{"formula": "cubic BP", "case": "Cu substituting for B, net charge -2 e", "xc": "r2SCAN", "displacement of Cu from the lattice site [Å]": 0.00}
{"formula": "reactant complex of the gas-phase ligand exchange ScCp3 + AlCl3 → ScCp2Cl + AlCpCl2", "case": "calculated as a singlet", "xc": "ωB97X-D3(BJ)", "Sc-C distance (bond that the reaction breaks) [Å]": 2.51, "Sc-C Mayer bond order (bond that the reaction breaks)": 0.96, "Al-Cl distance (bond that the reaction breaks) [Å]": 2.12, "Al-Cl Mayer bond order (bond that the reaction breaks)": 1.12, "Sc-Cl distance (bond that the reaction forms) [Å]": 5.79, "Sc-Cl Mayer bond order (bond that the reaction forms)": 0.00}
{"formula": "bare GaN(10-10)", "case": "surface Ga atom (bonded to 3 N, and to O of the adsorbate; level with the adsorbate-free surface's top heavy atom) beside intact adsorbed CoCp(CO)2, coverage 1.01 per nm²", "xc": "PBEsol ΔSCF on r²SCAN+rVV10 geometries", "remark": "its lab check passed, but had no case like this", "core-level Ga 2p3/2 binding-energy shift (relative to the substrate's own line) [eV]": 0.46}
{"formula": "amorphous Ga-Zn oxide (Ga:Zn = 2:1)", "case": "O atom (bonded to 3 Ga and 1 Zn; 3.18 Å from the defect) at interstitial H (charge -1; as a hydroxyl; nearest metals Ga at 2.4 Å, Ga at 2.5 Å, Ga at 2.6 Å, Ga at 2.8 Å and Zn at 3.0 Å)", "xc": "r2SCAN", "remark": "such values missed their lab check; a learned potential made the glass; metals trap two of the electrons; includes a lasting rearrangement of the glass", "quadrupole coupling C_Q of ¹⁷O [MHz]": 2.60, "field-gradient asymmetry η": 0.71}